crystal & method & remark & reaction energy with each species adsorbed separately [eV] \\
\hline
the reaction CH2CH* → CH2* + CH* on Mo(110) & RPBE//rev-vdW-DF2 & not checked against measurements & -0.40 \\